DFT results

Q: What does r2SCAN on HSE06 geometries give for a vacancy of O next to a vacancy of Si in α-quartz SiO2 in P3221 (charge +1, spin 1/2, about C1 symmetry, nucleus: O with 1 O at 1.32 Å and 1 Si at 1.90 Å, part of the defect and with the most spin) (remark: this charge is never the stable one)?
A: The eQV_zz/h at the ¹⁷O nucleus is -14.0 MHz and the ∫(ρ↑ − ρ↓) dV over the atom's Voronoi cell is 0.476 electrons.

Q: What does r2SCAN with spin–orbit coupling give for tetragonal Pd5HgAs in #123 (r2SCAN-optimized geometry)?
A: The ρ₀λ product along a (constant mean free path approximation) is 14.6 ×10⁻¹⁶ Ω m², the product of bulk resistivity and electron mean free path for current along c, with constant mean free path is 12.5 ×10⁻¹⁶ Ω m² and the resistivity scaling figure of merit ρλ (constant-λ approximation, from orientation-averaged σ) is 13.8 ×10⁻¹⁶ Ω m².

Q: What does DFT-r2SCAN give for a Zn atom (bonded to 4 O; 3.03 Å from the defect) at an O vacancy holding one H (charge +1; as H on metal; the missing O was bonded to 1 In and 3 Zn; nearest metals Zn at 1.9 Å, Zn at 2.0 Å, Zn at 2.2 Å, In at 2.4 Å and Zn at 3.0 Å) in amorphous In-Zn oxide (In:Zn = 1:1) (remark: such values missed their lab check; a learned potential made the glass)?
A: The QCC C_Q for Zn-67 is 19.8 MHz and the EFG tensor asymmetry is 0.54.

Task: estimate the DFT (LDA) result for 5L-WS2 in the AbA/CaC/AbA/CaC/AbA configuration (stacking written from the bottom layer up, anion sites capitalized) (remark: not checked against measurements).
Answer: Δz between the facing atomic planes of layers 1 and 2 (bottom layer = 1) 2.938 Å, Δz between the facing atomic planes of layers 2 and 3 (bottom layer = 1) 2.944 Å, Δz between the facing atomic planes of layers 3 and 4 (bottom layer = 1) 2.944 Å and Δz between the facing atomic planes of layers 4 and 5 (bottom layer = 1) 2.938 Å

Q: What does DD-PBE0 give for a single N-for-O substitution in an amorphous oxide with cation composition In:Ga:Zn = 10:1:1 (O site, originally CN = 4 with r(O–In) = 2.15, 2.15, 2.21, 2.21 Å) (remark: a learned potential made the glass; not checked against measurements, and a related check on crystals missed; one site in one model)?
A: The transition level ε(+/-) measured down from the CBM is 1.30 eV and the transition level ε(+/-) measured from the VBM is 1.47 eV.

Task: estimate the RPBE-D3//r2SCAN+rVV10 result for RuO4 adsorbed on the fluorinated m-ZrO2(-111) surface with a surface F density of 18.0 nm⁻² (adsorbed without dissociation, 0.75/nm²) (remark: not checked against measurements; the surface is metastable, as it has a lower form).
Answer: electronic adsorption energy ΔE_ads, exothermic negative -0.35 eV

Q: What does r2SCAN+rVV10 give for the reaction B2H6(g) → BH3* + BH3(g) (dissociative adsorption) at two bonded surface atoms (bare Si and bare Si) on otherwise hydrogen-terminated Si(110) surface (surface supercell of 1.25 nm²) (remark: the saddle covers only part of the step)?
A: The TS distance between the B and Si atoms that become bonded is 2.31 Å, the transition-state interatomic distance of the B–B bond broken in the reaction is 1.85 Å, the TS bond length of the shorter of the two B–H bonds that are cleaved is 1.33 Å, the transition-state interatomic distance of the B–H bond broken in the reaction, larger of two values is 1.66 Å and the νi(TS), lower bound is 307 cm⁻¹.

Task: estimate the r2SCAN+rVV10 result for the etch reaction Ir(s) + 3 HCOOH(g) → Ir(HCOO)3(g) + 1.5 H2(g) of bulk Ir in Fm-3m.
Answer: net reaction energy per atom removed 3.03 eV

Task: estimate the ωB97M(2) with measured sublimation enthalpies result for the reaction Ru(C2H5)Cp(CO)2(g) + 2 H2(g) → Ru(s) + 7/2 C2H4(g) + 2 CO(g) (remark: the same calculation in ωB97M-V missed its lab check).
Answer: ΔrH(298 K) 2.30 eV

Q: What does ωB97M-V/SMD//B3LYP-D4 give for the aqueous cleavage of the Si-Br bond of SiH3-Br by HF2⁻ (3 further explicit waters, etchant at 1 mol/L, associative path) (remark: this method missed its lab check)?
A: The ΔGRC relative to isolated reactants (T = 25 °C) is 28.6 kJ/mol, the ΔG(separated reactants → intermediate adduct) at 25 °C is -27.9 kJ/mol and the Gibbs free energy of the product complex relative to the separated reactants at 25 °C is -49.7 kJ/mol.

Task: estimate the HSE06 ΔSCF result for an As atom (bonded to 1 Al at 2.45 Å and 3 Ga at 2.46 Å; 2.1 Å into the Al0.25Ga0.75As from the interface) in a stack of coherent epitaxial film of Al0.25Ga0.75As on the (001) surface of GaAs (remark: atoms' shifts narrowly missed their lab check; one small model of the interface; the alloy is an ordered stand-in; includes this model's interface dipole).
Answer: ΔBE(As 3d) vs. the GaAs interior mean -0.03 eV

Q: What does r2SCAN with spin–orbit coupling + Boltzmann transport with a constant mean free path give for rhombohedral Bi2Ge3Te6 in #160 (r2SCAN-optimized geometry) (remark: the same calculation in r2SCAN missed its lab check; without dispersion, so weakly bound layers or chains may lie too far apart; its Fermi surface is small, so slight doping could change this greatly; it has a gap, or nearly one, in some functional, so may be no metal; a component's sign depends on the scattering that is assumed)?
A: The ordinary Hall coefficient for B ∥ a and ωcτ ≪ 1 at 295 K (RH < 0 for electrons) is -510 ×10⁻¹⁰ m³/C, the normal Hall coefficient at 295 K in a weak magnetic field parallel to c (negative for n-type conduction) is 508 ×10⁻¹⁰ m³/C and the orientation-averaged normal Hall coefficient at 295 K (low field, negative for n-type conduction) is -171 ×10⁻¹⁰ m³/C.

Task: estimate the r2SCAN+rVV10 result for monoclinic HfO2, space group P21/c, doped with scandium (6.25% of cation sites) and containing 1.56% compensating oxygen vacancies (Hf30Sc2O63 SQS supercell, one configuration, matched to the polar phase's (111) plane at -3% biaxial strain, own lowest-energy orientation) (remark: not checked against measurements; the monoclinic phase is strongly distorted).
Answer: shortest edge length of the pseudo-cubic unit cell 5.012 Å, intermediate axis length of the pseudocubic unit cell 5.134 Å and largest of the three pseudocubic cell lengths 5.299 Å

Task: estimate the r2SCAN with semicore states result for a Zn atom (bonded to 5 O at 1.98 to 2.43 Å) in amorphous In-Zn oxide (In:Zn = 1:3) (defect-free, quenched sample 3) (remark: such values missed their lab check; a learned potential made the glass).
Answer: QCC C_Q for Zn-67 -21.3 MHz

Q: What does r2SCAN+rVV10 give for a surface O atom (bonded to O and 3 Al; 3.6 Å below the adsorbate-free surface's top heavy atom) beside reacted XeF2 (split into Xe (with no bond to the surface) and 2 × F (on Al)) on a-Al2O3 (7.2 F/nm²) (coverage 0.90 × 10¹⁴ cm⁻²) (remark: one small patch, and a learned potential made the glass; the surface is metastable, as it has a lower form; other products may be lower)?
A: The d_O-O is 1.53 Å, the shortest O-Al bond distance is 1.86 Å and the length of the longest oxygen–aluminum bond is 2.17 Å.

Task: estimate the DFT-PBEsol result for vacancy-compensated Al-doped Pca2₁ HfO2, Al on 6.25% of cation sites and vacancies on 1.56% of O sites ((001)-oriented film, ε = -3% (biaxial), one Hf30Al2O63 special quasirandom structure, monodomain, x1 along the long cell axis, x3 along P referenced to fluorite) (remark: not checked against measurements).
Answer: second-order elastic constant C44 76 GPa, second-order elastic constant C55 81 GPa and second-order elastic constant C66 131 GPa

Task: estimate the DFT-HSE06 result for Mn_{i} in h-BN (remark: a lower state may be missing; this method missed its lab check on levels).
Answer: no-phonon line energy for electron trapping by the defect in charge state +2 3.58 eV, structural relaxation energy after a defect of charge +2 captures an electron 0.42 eV, average phonon energy ⟨ħω⟩ for electron trapping at a defect of charge +2 117 meV, lower-bound estimate of the Huang–Rhys parameter S for electron trapping in charge state +2 3.6, classical barrier for nonradiative electron capture in the +2 charge state 5.86 eV and PL peak position for radiative electron capture by the +2 charge state 3.15 eV

Q: What does ωB97M(2)//PBE0-D3(BJ) give for the gas-phase reaction BBr3(NH3) → BBr3 + NH3 (remark: this method missed its lab check)?
A: The bond dissociation enthalpy (BDE) at 298 K is 113.2 kJ/mol.

Q: What does ωB97M-V/C-PCM//B3LYP-D4 give for the aqueous cleavage of the Si-O bond of SiH-O at a corner of the cage Si4O6, whose other corners bear H (a cluster model of hydrogen silsesquioxane) by OH⁻ (3 further explicit waters, etchant at 1 mol/L, associative path) (remark: this method missed its lab check; in ωB97M-V/SMD it lies below a neighboring minimum, so is no barrier from that side)?
A: The TS2 free energy vs. free reactants (2 H transfers, 25 °C) is 24.3 kJ/mol.

Q: What does r2SCAN+rVV10 give for a stack of α-In2Se3-type In2S3 (fourfold side down), α-In2Se3-type In2S3 (fourfold side up) and α-In2Se3-type In2S3 (fourfold side down) (bottom to top) in AbBcA BcAaB AbBcA stacking (stacking written from the bottom layer up, anion sites capitalized) (remark: not checked against measurements)?
A: The fraction of the CBM state localized on layer 2 from the bottom is 46 % and the fraction of the CBM state localized on layer 3 from the bottom is 43 %.

Q: What does LAK give for hexagonal Zr5Sn4 in #193 (r2SCAN-optimized geometry)?
A: The mean Fermi velocity vF is 4.03 ×10⁵ m/s.

Task: estimate the PBEsol on r2SCAN+rVV10 geometries result for an isolated HfO2(100) slab of 12 cation layers cleaved from the bulk polar orthorhombic Pmn21 phase (clean slab, indexed to a 3.4 × 5.1 × 3.8 Å bulk cell) (remark: not checked against measurements).
Answer: γ_surf (mean of both faces) 1.8 J/m^2, relative energy with the bulk monoclinic (P21/c) phase set to zero 487.6 meV per cation, polymorph energy of the bulk from which the slab was cut, measured from the monoclinic (P21/c) bulk 115.1 meV per cation and abs. face-to-face vacuum-level offset 0.01 eV

Q: What does dielectric-dependent range-separated hybrid r2SCAN give for I_S in free-standing monolayer 1T-HfS2?
A: The q at EF = E_VBM + Eg/2 is 1 e, the highest stable charge state is 1 e and the most negative stable charge state is 0.00 e.

Task: estimate the HSE06 + Boltzmann transport with a constant relaxation time result for YNiIn2 in Cmcm (r2SCAN structure, axes a < c < b) (remark: the same calculation in r2SCAN missed its lab check on Hall coefficients for a constant mean free path).
Answer: ordinary Hall coefficient for B ∥ a and ωcτ ≪ 1 at 295 K (RH < 0 for electrons) 1.96 ×10⁻¹⁰ m³/C, ordinary low-field Hall coefficient RH for B ∥ b at 295 K (negative for electrons) 3.15 ×10⁻¹⁰ m³/C, normal Hall coefficient at 295 K in a weak magnetic field parallel to c (negative for n-type conduction) 4.25 ×10⁻¹⁰ m³/C and orientation-averaged normal Hall coefficient at 295 K (low field, negative for n-type conduction) 3.12 ×10⁻¹⁰ m³/C

Q: What does r2SCAN ΔSCF on r2SCAN+rVV10 geometries give for a Cl atom (bonded to 3 Cu of the surface) of reacted SiMeCl3 (split into CH3Cl2Si (on Cu) and Cl (on Cu)) on bare Cu(111) (coverage 1.14 per nm²) (remark: not checked against measurements; other products may be lower)?
A: The core-level Cl 2p3/2 binding-energy shift (relative to Cl bonded to Si in gaseous SiMeCl3, after adding the adsorbate-free surface's work function) is -3.14 eV, the initial-state part of the Cl 2p3/2 shift (relative to Cl bonded to Si in gaseous SiMeCl3, after adding the adsorbate-free surface's work function) is 0.12 eV and the final-state (screening) part of the Cl 2p3/2 shift (relative to Cl bonded to Si in gaseous SiMeCl3, after adding the adsorbate-free surface's work function) is -3.26 eV.

Q: What does RPBE//rev-vdW-DF2 give for Al(CH2CHCH2)(N(CH3)2)2 adsorbed on Al/Co-terminated CoAl(110) (remark: the same calculation in rev-vdW-DF2 missed its lab check on binding energies; the program warned about an electronic state)?
A: The adsorption free energy in the harmonic approximation at 200 °C and 10 Pa is 0.60 eV, the adsorption free energy in the harmonic approximation at 300 °C and 10 Pa is 0.97 eV and the adsorption free energy in the harmonic approximation at 400 °C and 10 Pa is 1.34 eV.

Task: estimate the binary-encounter-Bethe (BEB) theory on Hartree-Fock orbitals with an ωB97M-V threshold result for gaseous ZnCl(acac) (name: (acetylacetonato)chlorozinc) (remark: not checked against measurements).
Answer: kiz (Maxwellian, Te = 2 eV) 3.5e-16 m³/s, kiz (Maxwellian, Te = 3 eV) 2.9e-15 m³/s, kiz (Maxwellian, Te = 5 eV) 2e-14 m³/s and kiz (Maxwellian, Te = 10 eV) 1.1e-13 m³/s

Task: estimate the r2SCAN+rVV10 result for the reaction BH3(g) → BH2* + H* (dissociative adsorption; BH2 goes to the C atom and H to the Si atom) at the two atoms of one dimer (bare Si and bare C) on bare silicon (001) wafer surface, 2×1 reconstructed (surface supercell of 2.36 nm²) (remark: this method missed its lab check on barriers; a lower path may exist; no saddle was found).
Answer: Ea from the start of the path 0.00 eV

Task: estimate the PBEsol + harmonic transition-state theory on rescaled r2SCAN geometries and vibrations result for migration of the F interstitial in cubic Rh in #225 (remark: not checked against measurements; most of the impurity would be trapped at vacancies, so a measured diffusivity would be lower).
Answer: log10 diffusivity (m²/s, T = 100 °C) -19.9, log10 diffusivity (m²/s, T = 400 °C) -14.1, log10 diffusivity (m²/s, T = 800 °C) -11.3, diffusion activation energy Q (from the slope of the Arrhenius plot at 400 °C) 0.97 eV and log10 of the diffusion pre-exponential factor D0 (m²/s) at 400 °C -6.8

Q: What does B3LYP-D4/C-PCM with no outer waters give for the dication [Ni(CH5N)(H2O)5]²⁺ in water (octahedral, triplet, ligand bound by 1 amine N; ligand, in any protonation state: methylamine)?
A: The highest vibrational wavenumber in the harmonic approximation is 3830 cm⁻¹.

Q: What does DFT-r2SCAN give for monoclinic Hf4CuSi4 in #12 (structure optimized with r2SCAN, axes chosen so that a > c > b)?
A: The resistivity scaling figure of merit ρλ (constant-λ approximation, from orientation-averaged σ) is 21.3 ×10⁻¹⁶ Ω m².

Q: What does ωB97M-V/C-PCM//B3LYP-D4 give for the aqueous cleavage of the Ge-Si bond of Ge(OSiH3)3-SiH3 (a cluster model of SiGe under its native oxide) by F⁻ (1 M etchant, 3 more waters treated explicitly, associative channel) (remark: this method missed its lab check)?
A: The ΔGRC relative to isolated reactants (T = 25 °C) is 33.4 kJ/mol, the ΔG(separated reactants → intermediate adduct) at 25 °C is 9.6 kJ/mol, the Gibbs energy of the second transition state relative to the separated reactants (Ge-O forms, Ge-Si breaks and H transfer, 25 °C) is 150.0 kJ/mol and the Gibbs free energy of the product complex relative to the separated reactants at 25 °C is -19.8 kJ/mol.